Calculated properties

wurtzite GaN containing 8.33 at.% gadolinium relative to total cations, (0001) film at +3% biaxial strain, one quasi-random Ga44Gd4N48 cell, uniform polarization reversal through the layered hexagonal structure by r²SCAN+rVV10 => spontaneous polarization (half the charge switched along c) 115.5 μC/cm², mean travel of the anions relative to the cations 1.149 Å, effective charge of an anion over its travel -3.09 e
Si(111), with one H on each top Si atom, ordered monolayer of the alkene C12H7F17 (Si-H* + R-CH=CH2 → Si-CH2CH2R*, R = 1H,1H,2H,2H-perfluorodecyl), 2.23 molecules per nm², 2 per cell by rev-vdW-DF2 => number of gauche bonds in the tails 0 per cell, mean number of bonds to the surface 1 per molecule, mean bond length from the molecule's C to the surface's Si 1.92 Å